Computed values

CH/CoAl(110) adsorption system (Al/Co-terminated, 4.4 CO/nm² preadsorbed), 0.91 nm² cell
functional: rev-vdW-DF2
remark: this method missed its lab check on clean surfaces
formation energy (against CH4(g) and H2(g)): 1.11 eV
change in adsorption energy from the clean surface (positive if weaker): 0.24 eV

interstitial O near the interface of amorphous HfO2 on amorphous SiO2, 6.0 Å into the amorphous HfO2 from interface 1, bonded to 2 O at charge +2, bonded to 3 Hf at charge -2, Fermi level at the VBM of amorphous HfO2, against O2 molecules
functional: HISS
remark: one site in one model; not checked against measurements
formation energy (charge +2): -2.78 eV
formation energy (charge +1): -1.01 eV
formation energy (charge 0): 0.87 eV

interstitial H near the interface of SiO2 on Ge(001), 4.2 Å into the Ge from interface 2, bonded to 2 Ge at charge +1, bonded to 1 Ge at charge -1, Fermi level at the VBM of Ge, against H2 molecules
functional: HISS
remark: one site in one model; not checked against measurements
formation energy (charge 0): 1.47 eV

H interstitial near the amorphous La₂O₃/amorphous HfO₂ interface, 1.2 Å into the amorphous La2O3 from interface 1, bonded to 1 O at charge +1, bonded to 3 La at charge -1, Fermi level at the VBM of amorphous La2O3, against H2 molecules
functional: HISS
remark: one site in one model; not converged with the cell's size; not checked against measurements
formation energy (charge -1): 3.27 eV